Within r²SCAN, the (101) surface of BaSrAg2O4 (P4/mmm) is found to have a work function of 4.0 eV.

Within r²SCAN, a (10-13) slab of CrB<sub>2</sub> (P6<sub>3</sub>/mmc) (spin polarisation off) is found to have a work function of 4.1 eV. When CrB2 (P6/mmm) is measured, the work function is 3.36 eV (probably effective work function, thermionic emission).

The (041) surface of Pt3Al4Si4 (Ibam) was studied in r²SCAN, where its work function equals 4.8 eV.

Within r²SCAN+rVV10, the (100) surface of BiInS2 (P21/m) is found to have a work function of 4.6 eV.

A (001) slab of BeZr<sub>2</sub>Si<sub>2</sub>As<sub>2</sub> (P-4m2) was studied in PBEsol, where its work function equals 4.1 eV.

Within r²SCAN+rVV10, a (11-20) slab of BiPb<sub>2</sub>In (P-6m2) is found to have a work function of 4.0 eV.

A (0001) slab of AlB2-type ScB<sub>2</sub> was studied in r²SCAN, where its work function equals 3.3 eV. Experimentally, ScB2 (P6/mmm) has a work function of 2.8 eV (Richardson value, stabilized emission, A = 4.6 A/cm2/K2, thermionic emission).

A (0001) slab of CuLi<sub>2</sub>Sb (P6<sub>3</sub>/mmc) was studied in r²SCAN, where its work function equals 2.1 eV.

Within r²SCAN+rVV10, a (110) slab of Bi<sub>3</sub>Sr<sub>7</sub>O<sub>2</sub> (I4/mmm) is found to have a work function of 2.5 eV.

The (110) surface of V6IrSi (Pm-3) was studied in r²SCAN, where its work function equals 4.1 eV.

Within r²SCAN, a (100) slab of Be<sub>2</sub>CaGe<sub>2</sub> (P4/nmm) is found to have a work function of 4.0 eV.

Within r²SCAN, a (0001) slab of SnAlCo<sub>4</sub>Mn<sub>2</sub> (R-3m) is found to have a work function of 4.7 eV.

Within r²SCAN, the (310) surface of Sc4AlP5 (I4/m) is found to have a work function of 4.4 eV.

The (10-11) surface of LaZnO (R-3m) was studied in r²SCAN, where its work function equals 3.1 eV.

Within r²SCAN, a (001) slab of Cd<sub>2</sub>Cu<sub>4</sub>Ca (I4/mmm) is found to have a work function of 3.9 eV.

A (10-13) slab of Zn<sub>4</sub>Au<sub>3</sub>Rb<sub>3</sub> (P-3m1) was studied in r²SCAN, where its work function equals 2.6 eV.

Within r²SCAN, the (10-10) surface of Nb3C2N (P63/mmc) is found to have a work function of 3.7 eV.

Within r²SCAN, a (201) slab of Sc<sub>3</sub>Se<sub>4</sub> (Cmmm) is found to have a work function of 3.8 eV.

Within r²SCAN, a (109) slab of Zn<sub>4</sub>Zr<sub>5</sub> (I4/mmm) is found to have a work function of 4.1 eV.

A (310) slab of Zr<sub>4</sub>ScN<sub>4</sub> (I4/m) was studied in r²SCAN, where its work function equals 2.6 eV.

The (10-12) surface of Zr3TiN4 (P-3m1) was studied in r²SCAN, where its work function equals 3.8 eV.

A (10-1) slab of PtMnO<sub>4</sub> (P2/m) was studied in r²SCAN, where its work function equals 6.9 eV.

Within r²SCAN, the (0001) surface of Li5Cu2Si2 (P-3m1) is found to have a work function of 2.6 eV.

Within r²SCAN+D4, the (20-23) surface of α-Zr (P63/mmc) is found to have a work function of 3.6 eV. Measurements on Zr (P63/mmc) find a work function of 4.12 eV (thermionic emission).